Within PBEsol+DMFT, Ni3In2Se2 (R-3m) (+2% biaxial strain in the (0001) plane) is found to have a theoretical E_g of 0.00 eV.
Within HSE12s, IrAgPtNiAl4 (Pmmm) is found to have a theoretical E_g of 0.00 eV.
NiCuSn (#74) (at 4.5 GPa) was studied in HSE, where its density of electronic states g(E) within roughly 0.2 eV on either side of the Fermi level equals 0.327 states/eV per atom.
ordered W1.5Mo0.5Si (#42) (-1% uniaxial strain along [100]) was studied in CHGNet 0.3.0 (machine-learned potential), where its strain-induced change in total energy equals 0.526 meV/atom and its longitudinal stress in uniaxial tension (+) or compression (−) equals -1.113 GPa.
Within GGA-PBEsol, Cd2ZnS2Se (P3m1) is found to have a softest optical mode frequency at q = 0 (negative if unstable) of 35.59 cm⁻¹.
BaBiS3 (#221) was studied in WC, where its volume equals 28.1 Å3/atom.
Within GGA-PBEsol, Al5PSb4 (I-4) (at 3 GPa) is found to have a volume of 26.0 Å3/atom.
Within PBEsol+DMFT, TiPd2 (#139) is found to have a theoretical E_g of 0.00 eV.